Calculated properties

Task: estimate the DFT (r2SCAN) result for a neutral missing Ga atom (VGa) (site 1 of 3) in HfFe₆Ga₆ (#71) (26-atom simulation cell, with respect to the elemental phases).
Answer: formation energy 1.99 eV

Task: estimate the DFT (PBEsol) result for a neutral Au antisite on the In site (AuIn) in Sc₂Au₃In (#164) (36-atom simulation cell, with respect to the elemental phases).
Answer: formation energy 0.20 eV

Task: estimate the PET-OMat-S (machine-learned potential) result for a neutral missing Cr atom (VCr) in NbCr (#221) (Cr-rich case, periodic cell with 32 atoms).
Answer: formation energy 1.63 eV

Task: estimate the DFT (r2SCAN) result for a neutral Pd antisite on the Co site (PdCo) (site 1 of 2) in Fe₆Co₄PdNi (#10) (24-atom simulation cell, with respect to the elemental phases) (remark: doubtful: it includes the strain energy of another functional's geometry).
Answer: formation energy 0.92 eV

Q: What does DFT (LDA) give for a neutral missing N atom (VN) (site 4 of 4) in InAl₂N₃ (#146) (24-atom simulation cell, with respect to the elemental phases) (remark: doubtful: it includes the strain energy of another functional's geometry)?
A: The formation energy is 6.10 eV.

Q: What does WC give for a neutral missing Au atom (VAu) (site 3 of 3) in ordered BaMg₀.₅Zn₁.₅Au₂ (#115) (30-atom simulation cell, with respect to the elemental phases) (remark: doubtful: it includes the strain energy of another functional's geometry)?
A: The formation energy is 1.83 eV.

Task: estimate the hybrid DFT (HSE06) result for a neutral missing Au atom (VAu) (12-fold site) in Au₅AgGa (#123) (28-atom simulation cell, with respect to the elemental phases) (remark: doubtful: it includes the strain energy of another functional's geometry).
Answer: formation energy 0.74 eV

Q: What does OFR2 give for the neutral Hf self-interstitial (Hfᵢ) in ordered Hf₀.₇₅Zr₀.₂₅Se₀.₇₅Te₁.₂₅ (#156) (48-atom simulation cell, with respect to the elemental phases) (remark: doubtful: it includes the strain energy of another functional's geometry)?
A: The formation energy is -0.35 eV.